Simulation summary

With r²SCAN, we obtain for B₂O₆SnV in R-3, No. 148 (-2.4% uniaxial deformation along [0001], cell otherwise fixed) a magnetization M of 0.10 μB/atom.
Calculations on RhCo₅Ni₄ intermetallic in P3m1, No. 156 (-1.5% (0001) biaxial strain) with MS-PBEl yield a magnetization M of 1.21 μB/atom.
Calculations on AsMn₂Na₃O₆ in C2/m, No. 12 with HSE yield a magnetization M of 0.00 μB/atom.
With BEEF-vdW, we obtain for Mn₂FeIn₃ intermetallic in P4/mmm, No. 123 a magnetization M of 0.37 μB/atom.